Calculated properties

1. Ge11Si5 [Cm]: DFT-LDA calculated largest eigenvalue gap in the neighborhood of the Fermi level 0.373 eV, calculated gap between the highest occupied and lowest unoccupied levels 0.373 eV
2. ordered In₀.₅Al₀.₅B₂N₃ [P3m1]: hybrid DFT (HSE06) calculated largest eigenvalue gap in the neighborhood of the Fermi level 1.146 eV, calculated gap between the highest occupied and lowest unoccupied levels 1.146 eV